{"formula": "surface reaction between Al(CH3)3* and MoOCl3* giving Al(CH3)3Cl* and MoOCl2* on molybdenum (110)", "xc": "optB88-vdW//rev-vdW-DF2", "remark": "this method puts whole depositions too far uphill; a pose with a barely broken bond is lower", "reaction energy at infinite separation of the adsorbed species [eV]": 0.64}
{"formula": "amorphous ternary oxide containing indium and gallium in a mole ratio of 3 to 1", "case": "O atom (bonded to 4 In; 3.43 Å from the defect) at an O vacancy (charge +2; the missing O was bonded to 3 In and 1 Ga; nearest metals Ga at 1.9 Å, In at 2.3 Å, In at 2.5 Å, In at 2.5 Å and In at 3.4 Å)", "xc": "r2SCAN meta-GGA", "remark": "such values missed their lab check; a learned potential made the glass; includes a lasting rearrangement of the glass", "¹⁷O quadrupole coupling C_Q (eQV_zz/h) [MHz]": 2.79, "quadrupolar asymmetry parameter η_Q": 0.84}
{"formula": "the aqueous reaction H2O2 + GeH2F(SiH3) → H2O + GeHF(OH)(SiH3)", "case": "undissociated molecules at 1 mol/L in pure water, no explicit solvent", "xc": "ωB97M-V/SMD//B3LYP-D4", "remark": "checked against only a few measurements", "ΔG_rxn at 25 °C [kJ/mol]": -377.6, "change in electronic energy on reaction [kJ/mol]": -393.0}
{"formula": "Li/V co-substituted wurtzite AlN with cation-site fractions of 4.17% Li and 4.17% V", "case": "stress-free, Al44Li2V2N48 SQS supercell, one configuration", "xc": "DFT-LDA", "c-axis longitudinal acoustic velocity with piezoelectric stiffening [km/s]": 10.35}
{"formula": "substitutional Si_(1−x)In_x (Fd-3m, x = 3.12%, [In] = 1.5×10²¹ cm⁻³)", "case": "neutral dopants on a regular lattice, r2SCAN cell of the dopant-free crystal, SOC off", "xc": "LAK on r2SCAN geometries", "remark": "the same calculation in HSE06 missed its lab check", "computed bandgap shift upon doping, measured between the host-like band edges [eV]": -0.231}
{"formula": "Ga2O3 (amorphous)", "case": "Ga atom (with a share of the trapped electrons; neighbours O at 1.87 and 1.91 Å; H at 1.66 Å; nearest metal Ga at 2.41 Å; 1.66 Å from the defect) at an O vacancy holding one H (charge -1; as H on metal; the missing O was bonded to 4 Ga; nearest metals Ga at 1.9 Å, Ga at 2.1 Å, Ga at 2.2 Å, Ga at 2.3 Å and Ga at 3.2 Å)", "xc": "HSE06 ΔSCF on r2SCAN geometries", "remark": "not checked against measurements; a learned potential made the glass; metals trap two of the electrons, and in HSE06 such forms are almost never as stable as charge +1; without the cell's charged background, about 0.2 eV higher per unit of positive charge", "Ga 2p binding energy relative to the average for gallium in the defect-free film [eV]": -0.45}
{"formula": "CH3CHC(O)CHCCHCHC adsorbed on Ru(0001)", "xc": "rev-vdW-DF2", "remark": "this method missed its lab check", "ΔE_form with CH4, H2O and H2 gases as the energy reference [eV]": 6.20}
{"formula": "amorphous silicon oxyfluoride (SiOF) whose F atomic fraction is 7% (represented by Si36F8O68)", "case": "reaction Si-O + HCl → Si-Cl + H-O of one molecule with one Si-O bond, at one 1.59 Å bond picked as typical, with the attacked Si bonded to 1 F and 3 O, and the leaving O to 2 Si at an angle of 153° to the bond", "xc": "PBE0-D3(BJ) on r2SCAN+rVV10 geometries", "remark": "the same calculation in r2SCAN+rVV10 missed its lab check on reaction energies; the glass is a bond-switching model; the attacked bond doesn't fully break", "ΔE_rxn (vs. free molecule + empty glass, negative = favourable) [eV]": 1.17}
{"formula": "AlSiY", "sg": "Cmcm", "case": "at the r2SCAN equilibrium geometry, lattice constants ordered a < c < b", "xc": "r2SCAN with spin–orbit coupling", "ballistic conductance per unit area across the (001) plane [×10¹⁵ S/m²]": 0.369, "ballistic conductance per unit area across the (100) plane [×10¹⁵ S/m²]": 0.501, "ballistic conductance per unit area across the (010) plane [×10¹⁵ S/m²]": 0.262, "ballistic conductance per unit area across the (110) plane [×10¹⁵ S/m²]": 0.476, "ballistic conductance per unit area across the (101) plane [×10¹⁵ S/m²]": 0.451, "ballistic conductance per unit area across the (011) plane [×10¹⁵ S/m²]": 0.357}
{"formula": "titanium (Ti)", "sg": "P63/mmc", "case": "vacancy-assisted Cu migration, Ti-site substitutional–vacancy pair, vacancy also on the Ti site", "xc": "r2SCAN meta-GGA", "remark": "this method missed its lab check on differences between solutes", "Q with thermal equilibrium vacancies [eV]": 3.17, "extrinsic diffusion activation energy (fixed vacancy concentration) [eV]": 0.83}
{"formula": "Ru(acac)3 adsorbed on amorphous Al2O3 with 7.2 OH per nm²", "case": "coverage 0.45 per nm², intact", "xc": "RPBE-D3//r2SCAN+rVV10", "remark": "not checked against measurements; partly dissociated, with a bond stretched by over 18%; one small patch, and a learned potential made the glass; the surface is metastable, as it has a lower form; a bond of the surface opens", "adsorption energy, defined as E(adsorbate/surface) − E(surface) − E(free adsorbate) [eV]": -1.77}
{"formula": "vapor-phase elimination of atomic Br from SiF2BrI to give SiF2I", "xc": "ωB97M-V//ωB97X-D3(BJ)", "remark": "not checked against measurements", "bond dissociation energy at 0 K [eV]": 4.00}
{"formula": "amorphous indium gallium zinc oxide with an atomic ratio of In:Ga:Zn = 3:1:2", "case": "O atom (of a hydroxyl; neighbours Ga at 1.92 Å (which has 5 O), Zn at 1.94 Å (5 O); H at 0.988 Å; 0.99 Å from the defect) at an O vacancy holding two H (charge +2; as one H on metal and a hydroxyl; the missing O was bonded to 2 In and 1 Ga; nearest metals In at 2.1 Å, In at 2.4 Å, Ga at 2.4 Å, Ga at 3.2 Å and Zn at 3.5 Å)", "xc": "r2SCAN meta-GGA", "remark": "not checked against measurements; a learned potential made the glass; without the cell's charged background, about 0.2 eV higher per unit of positive charge; with the core hole its sign may differ", "initial-state ΔBE(O 1s) vs. the O mean in the defect-free film [eV]": 0.49, "O 1s binding energy shift in the initial-state approximation, relative to the same atom without the defect [eV]": 0.78}
{"formula": "gaseous silicon dichloride (SiCl2)", "case": "Cl atom (bonded to Si; one of 2 alike), isolated molecule", "xc": "r2SCAN on r2SCAN+rVV10 geometries", "ground-state QTAIM charge of Cl [e]": -0.73, "Q_Bader of Cl (final state, incl. core-hole charge) [e]": 0.03}
{"formula": "Co(tmeda)Cl2 adsorbed on Si-terminated CoSi2(111)", "case": "tmeda: tetramethylethylenediamine", "xc": "detailed balance with unit sticking on r2SCAN+rVV10//rev-vdW-DF2", "remark": "the same calculation in rev-vdW-DF2 missed its lab check on binding energies; some starts fell apart, so it may be short-lived", "log10(k_des/s⁻¹) at 200 °C": -1.6, "log10(k_des/s⁻¹) at 300 °C": 1.7, "log10(k_des/s⁻¹) at 400 °C": 4.1}
{"formula": "C", "sg": "Fd-3m", "case": "interstitial B, charge -1, no free-carrier scattering, 1e20 defects/cm³", "xc": "HSE06 (partly with r2SCAN force constants) + T-matrix and Boltzmann transport", "remark": "the same calculation in r2SCAN missed its lab check on dopants that give free carriers; from a small supercell, whose images affect the defect strongly", "lattice thermal conductivity at room temperature with defect scattering from force-constant changes only (defect mass neglected) [W/m-K]": 905}
{"formula": "Si substituting for Cu at the (112)[1-10] symmetric tilt grain boundary in θ-CuAl2", "case": "substituting on the most compressed Cu site, one solute atom per 0.83 nm²", "xc": "r2SCAN meta-GGA", "remark": "not checked against measurements", "segregation energy E_seg (zero: solute substituting in bulk CuAl2, negative: bound) [eV]": 0.46}
{"formula": "the reaction Ta(CH3O)2* → Ta(CH3O)* + CH3O* on Si-terminated TaSi2(10-12)", "xc": "RPBE//rev-vdW-DF2", "activation barrier relative to the adsorbed reactant [eV]": 0.02}
{"formula": "Σ27 (115)[1-10] symmetric tilt grain boundary in CsCl-type RhAl", "xc": "GGA-PBEsol", "remark": "not checked against measurements", "separation energy [J m-2]": 3.80}
{"formula": "pristine tungsten (110) surface", "case": "one impact of a neutral 15 eV Ar atom, normally incident on a substrate at 0 K, aimed 0.1 Å off the outermost tungsten atom, along a line 0.10 Å from top-layer tungsten and 1.48 Å from tungsten 2.1 Å beneath the top", "xc": "r2SCAN molecular dynamics", "remark": "one trajectory, not a mean", "maximum depth reached by the incident Ar (zero at the highest slab atom, positive into the slab) [Å]": -1.59, "shortest distance reached between the projectile and any tungsten atom [Å]": 1.65, "highest recoil energy among the slab's tungsten atoms [eV]": 6.08}
{"formula": "ZB gallium arsenide", "case": "Ge incorporated on the Ga sublattice (Ge_Ga)", "xc": "HSE06 hybrid DFT", "remark": "this method missed its lab check", "most positive thermodynamically stable charge state [e]": 1, "lowest stable defect charge state [e]": 0.00}
{"formula": "N on O's site in a stack of amorphous ZrO2 between Pt(111) electrodes", "case": "1.0 Å from the electrode's outer plane at interface 1, at a site bonded to 1 Pt + 3 Zr, 9.9×10¹³ per cm²", "xc": "LAK", "remark": "one site in one model; the defect moves or rebonds away from this site; run without spin", "defect-induced gain in Bader electrons of the electrode": 0.06, "Bader charge of the N atom [e]": -0.95}
{"formula": "amorphous WO3 with 4.1 OH per nm² (a model of tungsten's native oxide)", "case": "reaction Ru(tmm)(CO)3 → Ru(tmm)(CO)2* + CO (Ru(tmm)(CO)3 = tricarbonyl(trimethylenemethane)ruthenium) at a full inhibitor layer of acetic acid (bound by AcOH + OH* → C2H3O2* + H2O; 3.4 per nm²), less one molecule per cell,, 1.46 nm² cell", "xc": "optB88-vdW//r2SCAN+rVV10", "remark": "not checked against measurements; one patch of a glass that a learned potential made; the separated products may be too high", "net reaction energy with reactants and products at infinite separation [eV]": 0.72}
{"formula": "wurtzite AlN with silicon substituted on 12.5% of cation sites and a compensating cation-vacancy concentration of 4.17% of cation sites", "case": "zero external stress, single Al40Si6N48 SQS cell, lowest-lying free (unconstrained) switching path found, 48-f.u. cell", "xc": "HSE06 on r2SCAN+rVV10 geometries", "computed VBM–CBM gap (at the transition state) [eV]": 4.08}